DFT results

| Formula | Symmetry | System | Theory | Result |
|---|---|---|---|---|
| Si2GeC | Cm | P = 8 GPa | PBEsol | longest distance from Ge to its first shell of neighbours 2.353 Å; change in volume -5.992 % |
| CoNiGeSi | P2_1 | under uniaxial strain of +1% in the [010] direction | PBEsol | longest distance from Ge to its first shell of neighbours 2.838 Å; mean transverse strain -0.334 % |
| SnGeSi | Imm2 | under uniaxial strain of +2% in the [100] direction | r2SCAN | longest distance from Ge to its first shell of neighbours 2.612 Å; mean transverse strain -0.426 % |
| Ge5Si2C3 | Cm | P = 4 GPa | r2SCAN | longest distance from Ge to its first shell of neighbours 2.825 Å; change in volume -3.354 % |
| CGeSi4 | Imm2 | under uniaxial strain of +3% in the [100] direction | PBEsol | longest distance from Ge to its first shell of neighbours 2.334 Å; mean transverse strain -0.816 % |
| Sn2Ge2SeTe3 | Cm | under uniaxial strain of +0.75% in the [001] direction | r2SCAN | longest distance from Ge to its first shell of neighbours 3.417 Å |
| Pd2GeBi | Cm | P = 5 GPa | PBE | longest distance from Ge to its first shell of neighbours 2.935 Å; change in volume -4.434 % |
| Sn2Ge2SSe3 | Pm | -1.2% uniaxial strain along [100] | rev-vdW-DF2 | longest distance from Ge to its first shell of neighbours 2.655 Å; mean transverse strain 0.345 % |
| rutile germania | - | -4.5% uniaxial deformation along [001], cell otherwise fixed | PBE | longest distance from Ge to its first shell of neighbours 1.934 Å |
| RuNiGeSi | P2_1/m | under biaxial strain of +3% in the (010) plane | PBE | longest distance from Ge to its first shell of neighbours 3.004 Å; strain normal to the (010) plane -2.978 % |
| Ge2SnSiO8 | Pm | under biaxial strain of -1% in the (001) plane | PBEsol | longest distance from Ge to its first shell of neighbours 1.925 Å; strain normal to the (001) plane 1.165 % |
| In2GeSiO7 | Cm | under biaxial strain of +3.6% in the (001) plane | PBE | longest distance from Ge to its first shell of neighbours 1.776 Å; strain normal to the (001) plane -3.765 % |